Calculated properties

When Bi_Sb in Ba2SrSb2 [P-3m1, No. 164] (1 in 12) is calculated with HSE06 (remark: doubtful: it includes the strain energy of another functional's geometry), the ΔE_sub is 0.28 eV.

When Ga_Al (site 1 of 3) in PtCuAl6 [P4/mmm, No. 123] (1 in 24) is calculated with MACE-MPA-0 (machine-learned potential), the ΔE_sub is 0.06 eV.

When Ni_Zn (8-fold site) in Ca5Zn3 [Fmmm, No. 69] (1 in 12) is calculated with r2SCAN+rVV10 (remark: doubtful), the ΔE_sub is 0.88 eV.

When Ge_Sn (8-fold site) in Y2Sc4Sn3O2 [I4/mmm, No. 139] (1 in 9) is calculated with MACE-MPA-0 (machine-learned potential), the ΔE_sub is -0.52 eV.

We ran r2SCAN on P_O (next to 2 Sc and 2 Y) in YSc2O4 [Cmcm, No. 63] (1 in 24) and found that its ΔE_sub is 5.45 eV.

We ran PET-OMat-S (machine-learned potential) on Si_As in RbNaPtAs2 [Cmcm, No. 63] (1 in 16) and found that its ΔE_sub is 0.53 eV.

We ran LDA on Te_As (next to 3 Ga and 1 In) in InGa2PAs2 [Cm, No. 8] (1 in 12) (remark: doubtful: it includes the strain energy of another functional's geometry) and found that its ΔE_sub is 0.90 eV.

We ran PET-OMat-S (machine-learned potential) on Cd substituting for Si in 3C-SiC [F-43m] (1 in 27) and found that its ΔE_sub is 5.75 eV.

We ran optB88-vdW on Ag_Zn (site 1 of 2) in La4Zn3Si5 [P-6m2, No. 187] (1 in 9) (remark: doubtful: it includes the strain energy of another functional's geometry) and found that its ΔE_sub is 0.51 eV.

We ran PET-OMat-S (machine-learned potential) on Mo_In (site 1 of 2) in InSb-IV [Cmcm, No. 63] (1 in 12) and found that its ΔE_sub is 2.23 eV.

We ran SevenNet-l3i5 (machine-learned potential) on P_N (site 3 of 4) in Y6ScInN8 [P2/m, No. 10] (1 in 16) and found that its ΔE_sub is 1.43 eV.

We ran r2SCAN+D3(BJ) on Nb substituting for Sn (site 1 of 3) in HfSn3O8 [Cm] (1 in 9) (remark: doubtful: a missing or small moment may come from starting with too little spin, or none) and found that its ΔE_sub is -1.82 eV.

When S_P in Sr4PSe2 [Cmcm, No. 63] (1 in 6) is calculated with PBEsol, the ΔE_sub is -1.01 eV.

We ran HSE06 on N_C in YRu2Zn2C [P4/mmm, No. 123] (1 in 4) and found that its ΔE_sub is -0.20 eV.

We ran HSE06 on Zn_Al in delafossite CuAlO2 [R-3m, No. 166] (1 in 7) (remark: doubtful: it includes the strain energy of another functional's geometry) and found that its ΔE_sub is 5.35 eV.

When Cd_In in Sc4InAlN6 [P3m1, No. 156] (1 in 4) is calculated with PET-OMat-S (machine-learned potential), the ΔE_sub is 1.14 eV.